Computed values

[DFT-HSE06] monoclinic HfO₂, Zr–La defect pair (Zr_Hf–La_Hf), charge +1, spin 1, about C1 symmetry, nucleus: O with 2 Hf at 2.05 to 2.11 Å, 1 O at 2.10 Å and 1 La at 2.34 Å, 3.36 Å from the atom with the most spin: PAW-sphere p spin population of the atom = 0.428 electrons
[DFT-HSE06] α-Al2O3 [R-3c], Ni on Al's site, charge 0, spin 1/2, about C1 symmetry, nucleus: O with 3 Al at 1.83 to 1.93 Å and 1 Ni at 1.96 Å, 1.96 Å from the atom with the most spin: PAW-sphere p spin population of the atom = 0.049 electrons